DFT results

* reduced-density amorphous InGaZnO₄ (ρ = 5.24 g cm⁻³), O atom (neighbours Ga at 1.82 Å (which has 3 O), Zn at 2.05 Å (4 O), Zn at 2.15 Å (4 O), In at 2.53 Å (5 O); 2.06 Å from the defect) at an O vacancy (charge +1; the missing O was bonded to 2 Ga and 1 Zn; nearest metals Ga at 1.6 Å, Ga at 1.8 Å, Zn at 2.0 Å, Zn at 3.1 Å and Ga at 3.7 Å): r2SCAN meta-GGA (remark: a learned potential made the glass; this form is never the stable one in HSE06) N_s↑ − N_s↓ in the atom's PAW sphere 0.004 electrons, p-projected spin density integrated over the atomic PAW sphere 0.082 electrons